r²SCAN predicts that the 197Au Mössbauer spectrum of Co-Au-Zn compound Co<sub>2</sub>AuZn<sub>3</sub> (Cmmm) has an Au quadrupole splitting of 2.06 mm/s, an EFG tensor eigenvalue V<sub>zz</sub> for Au of 19.3 ×10²¹ V/m² and a η<sub>Q</sub>(Au) of 0.20.
r2SCAN+rVV10 gives Au (111) on top of MoN (0001) (remark: the work of adhesion missed its lab check) an angle of contact of 0 degrees.
r2SCAN with HSE06 band edges gives chlorine substituting for oxygen in strontium orthogermanate (Sr<sub>2</sub>GeO<sub>4</sub>) (Fddd) (in the growth regime where the defect forms most readily) a formation energy (E<sub>F</sub> = E<sub>g</sub>/2) of 1.52 eV.
r²SCAN predicts that amorphous copper-lanthanum (51 at.% Cu and 49 at.% La) (remark: a learned potential made the glass; the density missed its lab check) has a mean coordination by solid-angle shells of 11.440 and a mean bond length by solid-angle shells of 3.204 Å.